First-principles data

harmonic transition-state theory on RPBE//rev-vdW-DF2 predicts that the reaction HCOOH* → HCO* + OH* on Ru(0001) precovered with 1.3 hfac per nm² (1.59 nm² cell, hfac: hexafluoroacetylacetonate) (remark: any barrier to entering the layer is left out) has a log10 of the unblocked reaction probability per gas-surface encounter at 300 °C (no blocking by the layer) of -8.3.